Computed values

We ran r2SCAN+U on CuFe3(PO4)4 in Pm and found that its n-type DOS effective mass is 2.9 m_0, its effective density of states in the conduction band at 300 K is 1.3e+20 cm^-3, its energy offset of the next same-spin conduction band is 0.83 eV, its energy of the opposite-spin conduction band minimum above the CBM is 2.11 eV, its effective mass of holes is 7.5 m_0 and its density-of-states mass md* for holes is 7.7 m_0.
We ran r2SCAN+U on RaCo2(PO4)2 in R-3 and found that its n-type DOS effective mass is 3.9 m_0, its effective density of states in the conduction band at 300 K is 2e+20 cm^-3, its energy offset of the next same-spin conduction band is 0.35 eV, its energy of the opposite-spin conduction band minimum above the CBM is 1.56 eV, its effective mass of holes is 7.4 m_0 and its density-of-states mass md* for holes is 9.0 m_0.